Calculated properties

## amorphous InGaZnO₄ with 6.9 OH groups/nm², intact adsorbed CO2, coverage 0.86 per nm²
r²SCAN on r²SCAN+rVV10 geometries results
remark: one small patch, and a learned potential made the glass; the surface is metastable, as it has a lower form; at best metastable, as a reacted form is lower; a bond of the surface opens
vacuum level with the adsorbate relative to that of the adsorbate-free surface: 0.80 eV

## (101̄0)-oriented AlN whose outermost Al atoms each carry one NH₂ and whose outermost N atoms each carry one H, adsorbed product of the step N-H* + HfCl4 → N-HfCl3* + HCl, coverage 1.08 per nm²
r²SCAN on r²SCAN+rVV10 geometries results
remark: the product may have lower forms
vacuum level with the adsorbate relative to that of the adsorbate-free surface: 1.74 eV

## amorphous HfO₂ with 6.7 OH groups/nm², intact adsorbed CF3COOH, coverage 0.84 per nm²
r²SCAN on r²SCAN+rVV10 geometries results
remark: one small patch, and a learned potential made the glass; at best metastable, as a reacted form is lower; a bond of the surface opens
vacuum level with the adsorbate relative to that of the adsorbate-free surface: 0.42 eV

## bare α-Al2O3(0001), intact adsorbed AlMe2Cl, coverage 0.73 per nm²
r²SCAN on r²SCAN+rVV10 geometries results
vacuum level with the adsorbate relative to that of the adsorbate-free surface: -0.15 eV

## dimerized Si(100) (2×1) fully covered by OH/H pairs, one per dimer, with the OH groups in line along one side of the row, reacted 1,3-dimethylimidazol-2-ylidene (turned into C5H9N2 (with H from the slab, with no bond to the surface)), coverage 0.85 per nm²
r²SCAN on r²SCAN+rVV10 geometries results
remark: other products may be lower
vacuum level with the adsorbate relative to that of the adsorbate-free surface: -1.26 eV

## bare MgO(100), reacted HF (split into F (on Mg) and H (on O)), coverage 0.71 per nm²
r²SCAN on r²SCAN+rVV10 geometries results
remark: other products may be lower
vacuum level with the adsorbate relative to that of the adsorbate-free surface: 0.52 eV

## α-cristobalite SiO2(101) with 4.9 single silanols per nm², adsorbed product of the step O-TaCl4* + BEt3 → O-TaEtCl3* + BEt2Cl (earlier: TaCl5 binds at O-H and loses Cl as HCl), coverage 0.61 per nm²
r²SCAN on r²SCAN+rVV10 geometries results
remark: the product may have lower forms
vacuum level with the adsorbate relative to that of the adsorbate-free surface: -0.03 eV

## (0001) face of beta-Si₃N₄ bearing 6.0 NH₂ and 6.0 NH species per square nanometre, intact adsorbed BH3, coverage 0.67 per nm²
r²SCAN on r²SCAN+rVV10 geometries results
vacuum level with the adsorbate relative to that of the adsorbate-free surface: 0.83 eV